Calculated properties

compound & symmetry & system & method & remark & result \\
\hline
SnGeSi2O8 & P2 & Bi substituting for Sn, 1 in 4 & r2SCAN+rVV10 & - & M_tot per cell 1 Bohr magnetons; largest on-site spin moment 0.139 Bohr magnetons \\
ScRhCoSi2 & I-4m2 & - & optPBE-vdW & - & calculated band gap Eg 0.0 eV \\
BaTiS4 & C2/c & (001) surface, 13.9 Å film & SCAN+rVV10 & doubtful: it includes the strain energy of another functional's geometry & surface energy 0.4 J m⁻² \\
VMoN2 & P-6m2 & - & EV93 & - & calculated band gap Eg 0.0 eV \\
orthorhombic Ge1 N1 Sc4 Sn1 & Cmcm, no. 63 & - & hybrid DFT (HSE06) & doubtful: it includes the strain energy of another functional's geometry & E_f -1.2 eV per atom \\
cubic B6 Co21 Sn2 & Fm-3m, no. 225 & Cu-for-Co substitution (CuCo) (12-fold site), 1 out of 21 & PBEsol+DMFT & - & largest screened d-shell local moment in the paramagnetic phase 0.587 Bohr magnetons; largest unscreened (instantaneous) d-shell local moment 1.526 Bohr magnetons \\
PbVAsO6 & P312 & (11-20) surface, 7.5 Å film & hybrid DFT (HSE06) & - & calculated band gap Eg 3.2 eV \\
hexagonal Ge1 Hf6 Sn2 & P-62m, no. 189 & (10-10) surface, film thickness 13.1 Å & hybrid DFT (HSE06) & - & calculated band gap Eg 0.0 eV \\